DFT results

When triclinic C12H12N2Se2 in #2 (pressurized to 3 GPa) is calculated with r²SCAN+rVV10, the calculated band gap is 2.0 eV.
When Cu6Sn2BiSb in P-6m2 is calculated with DFT (r2SCAN), the reflectance at 589 nm is 74.44 %, the refractive index at 589 nm is 1.823, the refractive index at 193 nm is 0.866 and the extinction coefficient at 193 nm is 2.081.
When Mg2HgZnS4 in R3m is calculated with DFT (r2SCAN), the hole mass (harmonic mean over directions) is 0.501 m_e.
We ran PET-OMat-S (machine-learned potential) on monoclinic Sn4S3Te in #15 and found that its formation energy is -0.4 eV/atom.
We ran r²SCAN+D3(BJ) on orthorhombic C5H5BrClN in #29 (pressurized to 2 GPa) and found that its electron effective mass is 2.66 m_e.
When hexagonal Zr5Ge3 in #193 is calculated with mBEEF, the density of states within about 0.4 eV of the Fermi level is 0.492 states/eV per atom.
We ran DFT (r2SCAN) on tetragonal RuNiSrGe2 in #119 (-1.6% (100) biaxial strain) and found that its lattice constant c is 10.99 Å, its density is 7.163 g/cm³, its mean distance to the nearest neighbour is 2.554 Å, its shortest distance from Sr to its first shell of neighbours is 3.233 Å, its longest distance from Sr to its first shell of neighbours is 3.453 Å and its strain normal to the (100) plane is 1.067 %.
We ran MACE-MPA-0 (machine-learned potential) on trigonal PbCaTeO6 in #149 (same cell size and shape as SrPbTeO6) and found that its elastic constant C44 is 15.44 GPa, its Poisson's ratio (Hill average) is 0.295, its longitudinal speed of sound in a polycrystal is 4.199 km/s, its transverse speed of sound in a polycrystal is 2.263 km/s and its elastic Debye temperature is 298.3 K.
We ran MS-PBEl on tetragonal ScPb2O3F in #129 and found that its formation energy is -2.1 eV/atom.
We ran DFT (LDA) on cubic RhCa8 in #225 and found that its lowest optical phonon at the zone centre (negative if imaginary) is 66.93 cm⁻¹.
We ran DFT (r2SCAN) on hexagonal IrZrSb in #189 and found that its volume is 20 Å³/atom.
When orthorhombic WInN3 in #26 (+2% (001) biaxial strain) is calculated with DFT-PBEsol, the strain normal to the (001) plane is -2.066 %.